Computed values

MgSr5S6 [C2/m], uniaxially strained by +1.2% along [010] | DD-r2SCANH | calculated band gap 4.3 eV
Cd5SSe4 [R3m] | PBEsol | min. optical phonon freq. at Γ (imag. as negative) 24.31 cm^-1 | directionally averaged lattice thermal conductivity κ_L at room temperature 6.790 W/mK | κ_lat ⊥ c at room temperature 6.728 W/mK | κ_l,avg (300 K, no isotope scattering) 6.952 W/mK